DFT results

r2SCAN run on RhCo3 (space group P63/mmc) finished: density of states within about 0.4 eV of the Fermi level = 0.818 states/eV per atom, spin polarisation near the Fermi level = -63.43 %, largest spin moment on one atom = 1.999 μB
rev-vdW-DF2 run on Ba2Sr2Zn (space group I4/mmm), Ca substituting for Ba, 25% Ca finished: density of states within about 0.4 eV of the Fermi level = 1.166 states/eV per atom
r2SCAN run on SrZn3Ga9 (space group P-1) finished: density of states within about 0.4 eV of the Fermi level = 0.318 states/eV per atom
r2SCAN run on Zr2Ta2WC5 (space group C2/m, #12), neutral H interstitial (H(i)), 30-site supercell finished: density of states within about 0.4 eV of the Fermi level = 0.281 states/eV per atom
optB88-vdW run on CoNiAl5 (space group Cm, #8) finished: density of states within about 0.4 eV of the Fermi level = 0.485 states/eV per atom, spin polarisation near the Fermi level = -8.58 %, largest spin moment on one atom = 0.476 μB
LAK run on YCu2Si2 (space group Fmmm, #69) finished: density of states within about 0.4 eV of the Fermi level = 0.210 states/eV per atom
MS-PBEl run on Pd14CuBi (space group Amm2, #38), neutral Pd-site vacancy (V(Pd)) (site 3 of 7), 32-site supercell finished: density of states within about 0.4 eV of the Fermi level = 1.269 states/eV per atom
PBEsol run on LaO2 (space group P-1, #2) finished: density of states within about 0.4 eV of the Fermi level = 0.732 states/eV per atom
LDA run on Sc10In3Sb3 (space group P-62m, #189), Sc-site Hf (Hf(Sc)) (next to 3 In, 3 Sb and 2 Sc), 1 in every 20 substituted finished: density of states within about 0.4 eV of the Fermi level = 0.877 states/eV per atom
mBEEF run on L12 VCo3, vanadium-site Hf (Hf(V)), 12.5% Hf-doped finished: density of states within about 0.4 eV of the Fermi level = 0.692 states/eV per atom
GAM run on Ca2ZrSnP2N2 (space group P2/m) finished: density of states within about 0.4 eV of the Fermi level = 0.232 states/eV per atom
r2SCAN+SOC run on Ag14GaGe (space group Amm2), neutral N interstitial, 32-atom cell finished: density of states within about 0.4 eV of the Fermi level = 0.262 states/eV per atom